First-principles data

Q: What does HSE give for an Y substitutional on Hf neighboring H in an interstitial position in tetragonal HfSiO4 (I4_1/amd) (charge +1, spin 1/2, about C1 symmetry, nucleus: Y with 8 O at 2.14 to 2.63 Å and 1 H at 2.62 Å, part of the defect, 2.63 Å from the atom with the most spin) (remark: the isotropic part lacks core polarization)?
A: The ⁸⁹Y HFC principal value (smallest in magnitude) is 1.73 MHz, the intermediate-magnitude principal value of the ⁸⁹Y hyperfine tensor is 4.59 MHz and the ⁸⁹Y hyperfine A-tensor eigenvalue of largest magnitude is 4.89 MHz.

Task: estimate the HSE result for a Ti substitutional on Hf neighboring an Y substitutional on Hf in HfZrO4 (Pc) (polar orthorhombic phase, Hf and Zr in alternate (001) planes, charge 0, spin 1/2, about C1 symmetry, nucleus: Y with 7 O at 2.14 to 2.55 Å, part of the defect, 4.67 Å from the atom with the most spin) (remark: hardly checked against measurements for such a metal; a lower, rearranged state exists; the isotropic part lacks core polarization).
Answer: ⁸⁹Y HFC principal value (smallest in magnitude) -0.56 MHz, intermediate-magnitude principal value of the ⁸⁹Y hyperfine tensor -0.58 MHz and ⁸⁹Y hyperfine A-tensor eigenvalue of largest magnitude -3.39 MHz